DFT results

| compound | symmetry | theory | result |
|---|---|---|---|
| C15H26O3S | P1 | r²SCAN+rVV10 shifted to the HSE06 gap | refractive index at 589 nm in a direction 8° from the a axis 1.63; refractive index at 589 nm at 18° to the c axis 1.65; RI at 589 nm (vibration direction 39° from b) 1.67 |
| K2InSn2Cl7 | Imm2 | r²SCAN+rVV10 shifted to the HSE06 gap | a-axis refractive index at 589 nm 2.19; RI at 589 nm (along b) 2.01; nc(589 nm) 1.94 |